Calculated properties

gas-phase reaction MoCl5(thf) → MoCl5 + THF, thf: tetrahydrofuran | r²SCAN-D4//PBE0-D3(BJ) (remark: this method missed its lab check) | bond dissociation energy at 298 K (as an enthalpy): 83.5 kJ mol⁻¹
beta-Si3N4 (0001) surface bearing 6.0 NH2 and 6.0 NH per nm², etch step (*N)2(*NH)SiF + FNO(g) → (*N)2SiF2 + *NH(NO) (FNO breaking the Si-N back bond (to *NH)), 1.50 nm² surface cell | r²SCAN+rVV10 (remark: this method missed its lab check on barriers; a lower path may exist) | activation energy E_a, referenced to the adsorbed state: 1.41 eV | transition state energy with respect to the separated reactants: 1.04 eV | E_a,rev: 0.36 eV | maximum energy climb along the reaction path, from any state to a later one: 1.41 eV
P42/nmc tetragonal HfO2:(La,F), La on 6.25% of cation sites, F on 3.12% of anion sites, zero external stress, random alloy modelled by one Hf30La2O62F2 SQS | r²SCAN+rVV10 (remark: the tetragonal cell is distorted, and is tetragonal only on average) | effective coordination of La atoms: 7.8 | mean bond length around La: 2.420 Å | effective coordination of Hf atoms: 6.6 | mean bond length around Hf: 2.135 Å | effective coordination of O atoms: 3.3 | mean bond length around O: 2.144 Å
gas-phase dissociation Ir(Me-amd)2 → Ir(Me-amd) + Me-amd, Me-amd: N,N'-dimethylacetamidinato | r²SCAN-D4//ωB97X-D3(BJ) (remark: not checked against measurements) | energy required to break the bond at T = 0 K: 5.02 eV